## a-SiO2 with CH3 bonded to surface Si at 4.1 groups/nm², C atom (in CHF2; bonded to H and 2 F, and to C of the surface) of reacted CF2 (turned into CHF2 (with H from the slab, on C)), areal coverage of 0.69 per square nanometer
r²SCAN ΔSCF on r²SCAN+rVV10 geometries results
remark: not checked against measurements; one small patch, and a learned potential made the glass; other products may be lower
XPS chemical shift of C 1s vs. C bonded to 2 F in CF2(g): -3.61 eV
initial-state part of BE(C 1s) − BE(1s of C bonded to 2 F in CF2 gas): -1.43 eV
screening term in ΔEB(C 1s) relative to C bound to 2 F in CF2(g): -2.18 eV